Calculated properties

Within HSE06, TlLaMg2O5 (Cmcm) is found to have a calculated direct band gap of 3.43 eV. BeH2B2O5 (P1) was studied in r2SCAN0, where its calculated direct band gap equals 10.66 eV, its volumetric mass density equals 2.87 g/cm3 and its decomposition energy (negative if stable) equals 50 meV/atom. Within HSE06, Pd3BrCl5 (Cm) is found to have a calculated direct band gap of 2.32 eV. Within HSE06, LiMgF3 (R3c) is found to have a calculated direct band gap of 10.02 eV and a volumetric mass density of 2.93 g/cm3. Within HSE06, LuCdSbTe (P3m1) is found to have a calculated direct band gap of 1.84 eV, a volumetric mass density of 7.00 g/cm3 and a decomposition energy (negative if stable) of 44 meV/atom. Within HSE06, RbPaS3 (Pm-3m) is found to have a calculated direct band gap of 2.13 eV and a volumetric mass density of 4.78 g/cm3. Within HSE06, β-Pb3(PO4)2 (R-3m) is found to have a calculated direct band gap of 4.78 eV. C5H4OS2 (P2_1) was studied in r2SCAN+D4, where its calculated direct band gap equals 2.55 eV. Within r2SCAN+rVV10, LiH5TeO6 (P1) is found to have a calculated direct band gap of 4.08 eV. Within r²SCAN, Ca2NH (Fd-3m) is found to have a calculated direct band gap of 1.96 eV. (H3O)Na2(HF)(HF2)2F (C2/m) was studied in r2SCAN+rVV10, where its calculated direct band gap equals 7.26 eV. Within r²SCAN, Gd3Cu3Sb4 (I-43d) is found to have a calculated direct band gap of 0.34 eV.